Computed values

Al3 In1 N4 in Cm, keeping the GaAl₃N₄ lattice / PBEsol / average electron effective mass 0.28 m₀
Ge1 O4 Si1 in Cmmm, uniaxially strained by -1.6% along [100] / PBE+D3 / average electron effective mass 0.32 m₀
Cr₂O₃ (chromium sesquioxide) in R-3c, ε_biax = +2% in the (10-10) plane, all other strains zero / PBEsol (remark: doubtful) / average electron effective mass 1.88 m₀
Ca1 Ga1 Ge1 H1 in P3m1, -1% equibiaxial strain in (0001) / LDA (remark: doubtful: the gap is so narrow that the bands may be inverted) / average electron effective mass 0.31 m₀